Calculated properties

| compound | space group | system | lab value | theory | remark | formation energy [eV per atom] |
|---|---|---|---|---|---|---|
| 4H-ZnS | P63mc | started as P63mc (form 2) | ZnS (sphalerite, F-43m): formation enthalpy -202.9 kJ/mol (298 K) | DFT-PBE | - | -0.82 |
| Cr1 Te2 Tl1 | P4/mmm | - | - | PET-OMat-S (machine-learned potential) | doubtful: it relaxed to a cell whose proportions differ from the given one's by over 8% | 0.26 |